DFT results

We ran PBEsol on MoSi3C4 (P-43m) (remark: not the ground state; doubtful: it includes the strain energy of another functional's geometry) and found that its formation energy referenced to the F-43m phases of SiC and MoC is 307.7 meV atom⁻¹.